Simulation summary

Sc₆TeSe₅ (space group No. 156)
functional: PET-OMat-S (machine-learned potential)
remark: doubtful: it includes the strain energy of another functional's geometry
enthalpy of formation: -1.36 eV per atom

Li₂CrO₂ (space group No. 164)
functional: revTPSS
remark: doubtful: it includes the strain energy of another functional's geometry
enthalpy of formation: -1.48 eV per atom

LiY₃S₃TeSe (space group No. 174)
functional: PBEsol
enthalpy of formation: -1.38 eV per atom

NbW3Se8 (space group Pm)
functional: PET-OMAD-S (machine-learned potential)
remark: doubtful: it includes the strain energy of another functional's geometry
enthalpy of formation: -0.55 eV per atom

InAuSb₂ (space group No. 160)
functional: PET-OMat-S (machine-learned potential)
enthalpy of formation: 0.03 eV per atom

Cd₃SeTe₂ (space group No. 156), P3m1 configuration, 17% heteroatomic pairs
functional: PBEsol
enthalpy of formation: -0.43 eV per atom

spinel NiCo₂S₄
functional: r2SCAN
remark: doubtful: it includes the strain energy of another functional's geometry
enthalpy of formation: -0.56 eV per atom

MoReSn₂S₈ (space group No. 25)
functional: LDA
remark: doubtful: it includes the strain energy of another functional's geometry
enthalpy of formation: -0.42 eV per atom

CuNiAl (space group Pmmm)
functional: PET-OMat-S (machine-learned potential)
enthalpy of formation: -0.16 eV per atom

ScHfCo₄ (space group No. 216)
functional: rev-vdW-DF2
remark: doubtful: it includes the strain energy of another functional's geometry
enthalpy of formation: -0.40 eV per atom

Zr3Ti4N7 (space group C2/m)
functional: PBE
remark: doubtful: it includes the strain energy of another functional's geometry
enthalpy of formation: -1.90 eV per atom

Sc₃Ge₂N₃O₄ (space group No. 119)
functional: r2SCAN
enthalpy of formation: -1.77 eV per atom

PdAl₂Ge₂ (space group No. 164)
functional: LDA
enthalpy of formation: -0.14 eV per atom

InF₃ (space group No. 167), relaxed from the R32 structure
functional: LAK
remark: doubtful: it includes the strain energy of another functional's geometry
enthalpy of formation: -2.98 eV per atom
expt.: formation enthalpy -1189.9 kJ/mol (298 K)

TaTe₂ (space group No. 194)
functional: LDA
remark: doubtful: it includes the strain energy of another functional's geometry
enthalpy of formation: -0.35 eV per atom

ordered Ga₀.₅Al₀.₅N (space group No. 156), P3m1 configuration, 17% heteroatomic pairs
functional: PBEsol
enthalpy of formation: -1.07 eV per atom